DFT results

PBEsol on rescaled r2SCAN geometries predicts that a B interstitial (B(i)) in Hf in P63/mmc, hexagonal (under 1 bar each of B2H6 and H2, if no compound forms) (remark: the same calculation in r2SCAN missed its lab check on heats of solution; beyond the dilute limit, so only a formal value) has a log10 of the boron solubility (atoms per host atom) at 100 °C of 12.4, a log10 of the boron solubility (atoms per host atom) at 400 °C of 9.2 and a log10 of the boron solubility (atoms per host atom) at 800 °C of 7.8.